We ran r²SCAN on interstitial N in gallium(III) nitride (GaN) (charge +1, Cs symmetry, local vibrational mode: the 2nd highest of 2, in a phonon gap) and found that its proportion of the vibrational mode's kinetic energy localised on the nitrogen of the defect is 0.38, its modal KE fraction (N neighbor, 1.26 Å from defect N) is 0.37, its fractional contribution to the mode kinetic energy from a Ga atom in the neighbourhood of the defect is 0.06, its kinetic energy fraction of the mode localized on the larger contributor of the 2 Ga neighbors at 1.95 Å from the defect N is 0.05, its lower of the kinetic energy distribution (KED) fractions for the 2 gallium atoms 1.95 Å from the defect's nitrogen is 0.05 and its tilt of the defect N atom's oscillation direction away from the c-axis is 54 deg. When F on O's site next to interstitial H in β-Ga2O3 (space group C2/m) (charge 0, at a 3-fold site of O, C1 symmetry, local vibrational mode: the highest of 3, mainly a stretch of Ga-H) is calculated with r²SCAN, the proportion of the vibrational mode's kinetic energy localised on the hydrogen of the defect is 0.98. We ran r²SCAN on a C-for-Si substitution adjacent to an interstitial H atom in β-silicon nitride (space group #176) (charge +1, C1 symmetry, local vibrational mode: the 5th highest of 5, mostly of atoms other than the defect's H and C, in a phonon gap) and found that its mode kinetic energy fraction on N at 1.00 Å from the defect's H is 0.33, its fractional contribution of a nearby silicon atom to the kinetic energy of the mode (greater of 2 such contributions) is 0.19, its modal KE fraction (nearby Si, lower value of 2) is 0.14 and its proportion of the vibrational mode's kinetic energy localised on the hydrogen of the defect is 0.09. When In on Hf's site next to N on O's site in monoclinic HfO2 (space group P21/c) (charge +4, at a 3-fold site of O, C1 symmetry, local vibrational mode: the 3rd highest of 3) is calculated with r²SCAN (remark: the structure may be metastable in r2SCAN), the mode kinetic energy fraction on O at 1.25 Å from the defect's N is 0.43, the mode kinetic energy fraction on O at 1.29 Å from the defect's N is 0.43 and the proportion of the vibrational mode's kinetic energy localised on the nitrogen of the defect is 0.12. We ran r²SCAN on a C-for-O substitution adjacent to a Sr-for-Hf substitution in HZO (HfZrO4) (space group #7) (polar orthorhombic phase, Hf and Zr in alternate (001) planes, charge +4, at a 3-fold site of O, C1 symmetry, local vibrational mode: the 5th highest of 5, mostly of atoms other than the defect's C) (remark: the structure changed as it relaxed; may lie within the host's longitudinal optical band) and found that its squared amplitude of the normalised mass-weighted eigenvector on a nearby O atom (highest value among 3 such atoms) is 0.20, its mode kinetic energy fraction on O at 1.29 Å from the defect's C is 0.14, its fraction of the mode's kinetic energy on a nearby O atom (2nd largest contribution among 3 such atoms) is 0.08, its fractional contribution of a nearby oxygen atom to the kinetic energy of the mode (3rd highest of 3 such contributions) is 0.07, its mode kinetic energy fraction on O at 1.28 Å from the defect's C is 0.06 and its mode kinetic energy fraction on O at 1.27 Å from the defect's C is 0.06. When a substitutional N atom in germanium (Ge) (at the measured lattice, charge +1, Td symmetry, local vibrational mode: the only one, 3-fold degenerate) is calculated with r²SCAN, the proportion of the vibrational mode's kinetic energy localised on the nitrogen of the defect is 0.89, the squared amplitude of the normalized mass-weighted eigenvector on a Ge atom 2.14 Å from the defect N, largest of 4 such values is 0.02, the kinetic energy fraction of the mode localized on the 2nd largest contributor of the 4 Ge neighbors at 2.14 Å from the defect N is 0.02, the 3rd largest fractional contribution to the mode kinetic energy among the 4 Ge neighbors 2.14 Å away from the N of the defect is 0.02 and the mode KE fraction on one Ge at 2.14 Å from defect N (4th highest of 4 values) is 0.02. When an interstitial H atom in 4H-silicon carbide (4H polytype, charge +1, Cs symmetry, local vibrational mode: the 2nd highest of 3, a bend or wag of H across its bond to C) is calculated with r²SCAN (remark: may lie within the host's longitudinal optical band), the proportion of the vibrational mode's kinetic energy localised on the hydrogen of the defect is 0.60, the fractional contribution of a nearby silicon atom to the kinetic energy of the mode (greater of 2 such contributions) is 0.08, the kinetic energy fraction of the mode localized on a C neighbor at 1.11 Å from the defect H is 0.06, the modal KE fraction (nearby Si, lower value of 2) is 0.06 and the tilt of the defect H atom's oscillation direction away from the c-axis is 85 deg. When interstitial H in 2H-WS2 (space group P63/mmc) (2H polytype, at the measured lattice, charge +1, D3h symmetry, local vibrational mode: the highest of 3, 2-fold degenerate) is calculated with r²SCAN, the proportion of the vibrational mode's kinetic energy localised on the hydrogen of the defect is 1. We ran r²SCAN on an interstitial H atom adjacent to an interstitial H atom in cuprite (dicopper oxide) (charge 0, C1 symmetry, local vibrational mode: the highest of 6 found about its light atoms, mainly a stretch of O-H) (remark: the structure may be metastable in r2SCAN; the defect has a further local mode, which wasn't calculated) and found that its fractional contribution to the mode kinetic energy from the defect's hydrogen closest to oxygen is 0.94, its mode kinetic energy fraction on O at 0.98 Å from the defect's H is 0.06 and its angle relative to ⟨111⟩ at which the defect's hydrogen closest to oxygen vibrates is 9 deg. We ran r²SCAN on interstitial N in boron nitride (BN) (space group #216) (charge -1, D2d symmetry, local vibrational mode: the 2nd highest of 2, degenerate) and found that its proportion of the vibrational mode's kinetic energy localised on the nitrogen of the defect is 0.52, its kinetic energy fraction of the mode localized on the larger contributor of the 2 B neighbors at 1.39 Å from the defect N is 0.22, its lower of the kinetic energy distribution (KED) fractions for the 2 boron atoms 1.39 Å from the defect's nitrogen is 0.21 and its angular deviation from ⟨110⟩ of the motion of the nitrogen atom in the defect is 3 deg. We ran r²SCAN on a B-for-Si substitution adjacent to a P-for-Si substitution in quartz (silicon dioxide) (space group #154) (charge 0, C1 symmetry, local vibrational mode: the 2nd highest of 6) and found that its proportion of the vibrational mode's kinetic energy localised on the boron of the defect is 0.44, its mode kinetic energy fraction on O at 1.37 Å from the defect B atom (higher value of 2 such neighbors) is 0.14, its mode kinetic energy fraction on O at 1.38 Å from the defect's B is 0.11, its proportion of the vibrational mode's kinetic energy carried by an O neighbour 1.37 Å away from the B of the defect (lesser share of 2 such neighbours) is 0.09, its mode kinetic energy fraction on O at 1.46 Å from the defect's P is 0.04 and its proportion of the vibrational mode's kinetic energy localised on the phosphorus of the defect is 0.03. We ran r²SCAN on a Si-for-In substitution adjacent to an interstitial H atom in bixbyite indium sesquioxide (space group #206) (charge +2, C1 symmetry, local vibrational mode: the 4th highest of 7, mainly a stretch of O-Si) and found that its mode kinetic energy fraction on O at 1.67 Å from the defect's Si is 0.58, its proportion of the vibrational mode's kinetic energy localised on the silicon of the defect is 0.36 and its angular deviation from ⟨111⟩ of the motion of the silicon atom in the defect is 12 deg. We ran r²SCAN on an interstitial H atom adjacent to interstitial O in α-aluminium oxide (charge +1, C1 symmetry, local vibrational mode: the 4th highest of 4, mainly a stretch of O-O) and found that its proportion of the vibrational mode's kinetic energy localised on the oxygen of the defect is 0.49, its modal KE fraction (O neighbor, 1.45 Å from defect O) is 0.47 and its tilt of the defect O atom's oscillation direction away from the c-axis is 52 deg. When interstitial N next to interstitial N in diamond cubic Si (space group Fd-3m) (charge 0, C2h symmetry, local vibrational mode: the 3rd highest of 8, shared by the defect's N and N) is calculated with r²SCAN, the fraction of the mode's kinetic energy on the other of the two defect N atoms is 0.34, the kinetic energy distribution (KED) fraction for one of the two N atoms in the defect is 0.34, the kinetic energy fraction of the mode localized on the larger contributor of the 2 Si neighbors at 1.73 Å from the defect N is 0.15, the lower of the kinetic energy distribution (KED) fractions for the 2 silicon atoms 1.73 Å from the defect's nitrogen is 0.15 and the angle of the mode eigenvector to a ⟨100⟩ axis at the second of the defect's two nitrogen atoms is 27 deg. We ran r²SCAN on interstitial C next to interstitial H in C (space group Fd-3m) (charge +1, Cs symmetry, local vibrational mode: the 6th highest of 6 found about its light atoms, an asymmetric C-C-C stretch) and found that its fraction of the mode's kinetic energy on one C atom 1.44 Å from the defect C atom is 0.39, its proportion of the vibrational mode's kinetic energy localised on the carbon of the defect is 0.32, its fraction of the mode's kinetic energy on one C atom 1.46 Å from the defect C atom is 0.09, its proportion of the vibrational mode's kinetic energy localised on the hydrogen of the defect is 0.03 and its angular deviation from ⟨110⟩ of the motion of the carbon atom in the defect is 7 deg. When N on Si's site in zinc-blende SiGe (space group F-43m) (an ordered alloy, charge +1, Td symmetry, local vibrational mode: the only one, 3-fold degenerate) is calculated with r²SCAN, the proportion of the vibrational mode's kinetic energy localised on the nitrogen of the defect is 0.60, the squared amplitude of the normalized mass-weighted eigenvector on a Ge atom 2.14 Å from the defect N, largest of 4 such values is 0.02, the kinetic energy fraction of the mode localized on the 2nd largest contributor of the 4 Ge neighbors at 2.14 Å from the defect N is 0.02, the 3rd largest fractional contribution to the mode kinetic energy among the 4 Ge neighbors 2.14 Å away from the N of the defect is 0.02 and the mode KE fraction on one Ge at 2.14 Å from defect N (4th highest of 4 values) is 0.02. When a Se-site vacancy adjacent to an interstitial H atom in 2H-tungsten diselenide (2H polytype, at the measured lattice, charge +1, C3v symmetry, local vibrational mode: the highest of 2) is calculated with r²SCAN, the proportion of the vibrational mode's kinetic energy localised on the hydrogen of the defect is 1 and the tilt of the defect H atom's oscillation direction away from the c-axis is 1 deg. When an interstitial H atom adjacent to an interstitial H atom in anatase (titania) (charge +2, C2h symmetry, local vibrational mode: the 3rd highest of 4, shared by the defect's H and H) is calculated with r²SCAN, the fraction of the mode's kinetic energy on the other of the two defect H atoms is 0.46, the kinetic energy distribution (KED) fraction for one of the two H atoms in the defect is 0.34, the mode kinetic energy fraction on O at 0.98 Å from the defect H atom (higher value of 2 such neighbors) is 0.04, the proportion of the vibrational mode's kinetic energy carried by an O neighbour 0.98 Å away from the H of the defect (lesser share of 2 such neighbours) is 0.03 and the angle of the mode eigenvector to the crystallographic c axis at the second of the defect's two hydrogen atoms is 87 deg. We ran r²SCAN on a Ge-for-Y substitution adjacent to a N-for-O substitution in bixbyite yttrium(III) oxide (charge 0, C1 symmetry, local vibrational mode: the only one found about its light atoms, mainly a stretch of Ge-N) (remark: the defect has a further local mode, which wasn't calculated) and found that its proportion of the vibrational mode's kinetic energy localised on the nitrogen of the defect is 0.81, its kinetic energy fraction of the mode localized on a Ge neighbor at 1.83 Å from the defect N is 0.07, its mode kinetic energy fraction on O at 2.97 Å from the defect's N is 0.03 and its angular deviation from ⟨111⟩ of the motion of the nitrogen atom in the defect is 8 deg. When a N-for-O substitution adjacent to a N-for-O substitution in IGZO (InGaZnO4) (space group #10) (Ga and Zn ordered in rows, charge +1, Ci but nearly C2h symmetry, local vibrational mode: the highest of 3 found about its light atoms, mainly a stretch of N-N) is calculated with r²SCAN (remark: the defect has a further local mode, which wasn't calculated), the kinetic energy distribution (KED) fraction for one of the two N atoms in the defect is 0.50 and the fraction of the mode's kinetic energy on the other of the two defect N atoms is 0.50. We ran r²SCAN on Si on Zr's site next to interstitial H in monoclinic ZrO2 (space group P21/c) (charge +1, C1 symmetry, local vibrational mode: the 4th highest of 6, mainly a stretch of O-Si) and found that its mode kinetic energy fraction on O at 1.64 Å from the defect's Si is 0.56, its proportion of the vibrational mode's kinetic energy localised on the silicon of the defect is 0.21, its mode kinetic energy fraction on O at 1.62 Å from the defect's Si is 0.14 and its mode kinetic energy fraction on O at 1.69 Å from the defect's Si is 0.04. When P on In's site next to Si on In's site in zinc-blende InP (space group F-43m) (charge +1, Cs symmetry, local vibrational mode: the 7th highest of 10 found about its light atoms, in a phonon gap) is calculated with r²SCAN (remark: the defect has a further local mode, which wasn't calculated; further local modes may be missing), the kinetic energy fraction of the mode localized on a P neighbor at 2.21 Å from the defect Si is 0.33, the proportion of the vibrational mode's kinetic energy localised on the phosphorus of the defect is 0.21, the kinetic energy fraction of the mode localized on a P neighbor at 2.29 Å from the defect Si is 0.08, the proportion of the vibrational mode's kinetic energy localised on the silicon of the defect is 0.07, the fraction of the mode's kinetic energy on one P atom 2.27 Å from the defect P atom is 0.04 and the mode KE fraction on P at 2.29 Å from the defect P (maximum over 2 such atoms) is 0.03. We ran r²SCAN on a Cu-for-Zn substitution adjacent to an interstitial H atom in zinc(II) oxide (ZnO) (charge +1, Cs symmetry, local vibrational mode: the 4th highest of 4, mostly of atoms other than the defect's H, in a phonon gap) and found that its mode kinetic energy fraction on O at 0.97 Å from the defect's H is 0.71, its fractional contribution to the mode kinetic energy from a Zn atom in the neighbourhood of the defect is 0.09, its proportion of the vibrational mode's kinetic energy localised on the hydrogen of the defect is 0.06 and its kinetic energy fraction of the mode localized on a Cu neighbor at 1.95 Å from the defect H is 0.02.